Simulation summary

* Pt3Ag2 (space group R-3m), (10-11) surface, 7.2 Å film: r2SCAN meta-GGA theoretical bandgap energy 0.00 eV
* Cu1 O4 Ru1, (010)-cut slab, t_film ≈ 9 Å, surface ∥ parent {100}_tet, Se replacing the outermost O: HSE06 hybrid DFT theoretical bandgap energy 0.00 eV
* Cd2 S3 Te1 Zn2(11-20) surface (space group R3m), 4.0 Å slab: N12-SX theoretical bandgap energy 3.42 eV
* Ag1 Cu1 La2 (space group Pmn21): HSE06 hybrid DFT theoretical bandgap energy 0.00 eV
* As3 Mg2 Nb1 (space group Cmc21): HSE06 hybrid DFT theoretical bandgap energy 0.00 eV
* Ba1 In1 Pt2 Sn1 (space group P21/m): HSE06 hybrid DFT theoretical bandgap energy 0.00 eV
* Al1 Ga1 In1 P3(010) surface (space group Cc), 5.9 Å slab: DFT (PBEsol) theoretical bandgap energy 0.59 eV
* Mg1 Te4 Y2(010) surface (space group C2/m), 8.5 Å slab: HSE06 hybrid DFT theoretical bandgap energy 2.48 eV
* Ag1 Pd2 Ti2(100) surface (space group P4/mbm), 3.7 Å slab: HISS theoretical bandgap energy 0.00 eV
* Ce2Ni2Al3Si5 (space group Cm): HSE06 hybrid DFT theoretical bandgap energy 0.00 eV
* Ca2AsH (space group P4/nmm), (100) surface, 4.4 Å film: DFT (PBEsol) theoretical bandgap energy 1.90 eV
* B1 N1 U1(100) surface (space group Cmcm), 3.5 Å slab: r2SCAN+SOC theoretical bandgap energy 0.00 eV
* CsFeGaF6 (space group P312), (11-20) surface, 8.1 Å film: DFT-LDA theoretical bandgap energy 0.00 eV
* Fe1 Ga1 Pt3(010) surface (space group C2/c), 21.7 Å slab: DFT (PBEsol) theoretical bandgap energy 0.00 eV
* Ag3AsS4 (space group I-42m), (100) surface, 8.4 Å film: HSE06 hybrid DFT theoretical bandgap energy 2.03 eV
* Al5 P4 Sb1(010) surface (space group Cm), 5.9 Å slab: HSE12s theoretical bandgap energy 0.88 eV
* GaSF (space group R3m), sheet, 2 layers: HSE06+D3(BJ) theoretical bandgap energy 1.23 eV
* AgP2F12 (space group P-1), sheet, 1 layer: vdW-DF3-opt2 theoretical bandgap energy 0.00 eV
* Fe1 Pt4(110) surface (space group I4/m), 4.3 Å slab: r2SCAN meta-GGA theoretical bandgap energy 0.00 eV
* Co2 Fe3 Ni1(11-20) surface (space group P3m1), 4.9 Å slab: HSE06 hybrid DFT (remark: not the ground state) theoretical bandgap energy 0.00 eV
* Ag1 Al1 Hf1 Pd1(110) surface (space group F-43m), 13.6 Å slab: optB86b-vdW theoretical bandgap energy 0.00 eV
* Lu2 Na2 O1 S3 (space group C2): HSE06 hybrid DFT (remark: doubtful: the cell's symmetry or starting geometry may have kept it from a lower structure) theoretical bandgap energy 3.50 eV
* Ca1 Rb2 Se4 Sn2 (space group C2/m): HSE12 theoretical bandgap energy 1.35 eV
* RhIn4 (space group P4/mmm), (001) surface, 6.0 Å film: PBEsol+DMFT theoretical bandgap energy 0.00 eV
* Co1 La1 N3(100) surface (space group P-1), 8.1 Å slab: r2SCAN meta-GGA theoretical bandgap energy 0.59 eV
* Br1 Rh1 Te1 (space group R3m): HSE06 hybrid DFT theoretical bandgap energy 1.52 eV
* Ag2 Sn1, (100)-cut slab, approximately 7 Å thick, with In on the outermost Sn sites: HSE06 hybrid DFT theoretical bandgap energy 0.00 eV
* In6Ga2Bi (space group C2/m), (010) surface, 9.4 Å film: HISS theoretical bandgap energy 0.00 eV
* Mo2 Zn1, (10-10)-cut slab, ~12 Å slab cut parallel to {211} of the cubic parent structure, with Nb occupying the outermost Mo sites: DFT (PBEsol) theoretical bandgap energy 0.00 eV
* La1 Mg2 Y2(001) surface (space group Cmcm), 8.2 Å slab: HSE12s theoretical bandgap energy 0.00 eV
* As1 Ga1 Ra1(11-20) surface (space group P3m1), 10.9 Å slab: r2SCAN meta-GGA theoretical bandgap energy 0.15 eV
* Al1 Co2 Ir1(110) surface (space group P4/mmm), 9.2 Å slab: HSE06 hybrid DFT theoretical bandgap energy 0.00 eV